Computed values

Crystal  Symmetry  System  Theory  Remark  Magnetic moment [Bohr magnetons per atom]
SrBeTiPb2  No. 129  -  PBEsol  doubtful  0.25
Co2Si (dicobalt silicide)  No. 225  -  LDA  -  0.14
TiMnO3-II  -  -  LDA  not the ground state  1.00
La2ScFeO6  No. 187  on the lattice of La2ScAlO6  HSE06  -  0.50
MnCl2  C2/m  -3% biaxial strain in the (001) plane, other dimensions held  PBEsol  -  0.00
Sr2FeNbO6  P4/mmm  -  PBE  -  0.38
W2Mn3Si  No. 194  -2.4% uniaxial strain along [0001]  PBEsol  -  0.62
Mn3GaN  Pm-3m  -  HSE06  -  1.93